r2SCAN run on Mo2ZnB2 [P4/mbm] finished: net magnetic moment = 0.00 μB/atom
r2SCAN run on tantalum disulphide [P63/mmc] (remark: the magnetic order is undecided) finished: net magnetic moment = 0.24 μB/atom
r2SCAN run on K2NaSbO4 [P2/c] finished: net magnetic moment = 0.00 μB/atom
rev-vdW-DF2 run on Si15As16P2S15 [P1] finished: net magnetic moment = 0.00 μB/atom
r2SCAN run on In2Ti4N5 [P-3m1] finished: net magnetic moment = 0.00 μB/atom
r2SCAN+rVV10 run on Cd14TiSe16 [P-42m] finished: net magnetic moment = 0.00 μB/atom
r2SCAN+rVV10 run on LiTlAgInSe4 [I-4] finished: net magnetic moment = 0.00 μB/atom
PBEsol run on DyRuSi2 [Cmcm] (remark: 4f moments left out) finished: net magnetic moment = 0.00 μB/atom
r2SCAN run on sodium metaphosphate [I41/a] finished: net magnetic moment = 0.00 μB/atom
r2SCAN+rVV10 run on Zn2GaSbN4 [Pna21] finished: net magnetic moment = 0.00 μB/atom
HSE06 run on TlBaSnTaO6 [F-43m] finished: net magnetic moment = 0.00 μB/atom
r2SCAN run on CaNi7Pt48Zn7Sn [F-43m] (remark: the magnetic order is undecided) finished: net magnetic moment = 0.19 μB/atom